At the r2SCAN+rVV10 level, Y2O3(110) (Ia-3) covered by CdS(110) (F-43m) shows a work of separation (WoS) of 0.73 J/m^2, a shortest nearest-neighbor distance across the interface of 2.17 Å and an interfacial dipole of 1.69 eV.
According to r2SCAN+rVV10, R-3m KNdTe2(10-11) on P-3m1 BaMg2P2(10-11) has a work of separation (WoS) of 0.44 J/m^2, a shortest nearest-neighbor distance across the interface of 2.86 Å and an interfacial dipole of -0.48 eV.
At the r2SCAN+rVV10 level, La2SiO5(100) (P2_1/c) covered by Ni(110) (Fm-3m) (remark: this method failed a lab check: work of separation) shows a work of separation (WoS) of 1.56 J/m^2.
According to r2SCAN+rVV10, bilayer Na2Pt(OH)6 has a reversible work of separation per unit interface area of 0.56 J/m^2, an interlayer shear force constant per unit area of 163.0 GPa/nm and a van der Waals gap (nucleus to nucleus) of 0.874 Å.
According to r2SCAN+rVV10, WS2(0001) (P6_3/mmc) covered by Na(110) (Im-3m) (remark: this method failed a lab check: work of separation) has a work of separation (WoS) of 0.59 J/m^2.
At the r2SCAN+rVV10 level, V2MoO8(100) (Cmm2) covered by YSi2(103) (I4_1/amd) (remark: this method failed a lab check: work of separation) shows a work of separation (WoS) of 1.64 J/m^2.
At the r2SCAN+rVV10 level, AuZn(111) (Pm-3m) covered by SiTe2(10-10) (P-3m1) shows a work of separation (WoS) of 1.08 J/m^2, a shortest nearest-neighbor distance across the interface of 2.40 Å and a work function of SiTe2 minus that of AuZn of -0.06 eV.
At the r2SCAN+rVV10 level, La2Zr2O7(110) (Fd-3m) covered by TiTc(110) (Pm-3m) (remark: this method failed a lab check: work of separation) shows a work of separation (WoS) of 1.32 J/m^2.
According to r2SCAN+rVV10, Pm-3m SrMg(110) on P-3m1 CaMg2Sb2(0001) (remark: this method failed a lab check: work of separation) has a work of separation (WoS) of 0.89 J/m^2.
At the r2SCAN+rVV10 level, InSiTe3(0001) (P-31m) covered by Ac2O3(0001) (P-3m1) shows a work of separation (WoS) of 0.39 J/m^2, a shortest nearest-neighbor distance across the interface of 3.24 Å and an interfacial dipole of -0.03 eV.
According to r2SCAN+rVV10, the VSi-ended V3Si(001)/Cu(001) interface has an interfacial cleavage energy of 3.57 J/m^2, an effective work of adhesion min(W_sep, 2γ_metal) of 3.57 J/m^2, a contact angle of 40 degrees and an interface spacing of 1.97 Å.
According to r2SCAN+rVV10, SiO2(001) (P4_12_12) covered by TaAs(001) (I4_1md) (remark: this method failed a lab check: work of separation) has a work of separation (WoS) of 1.28 J/m^2.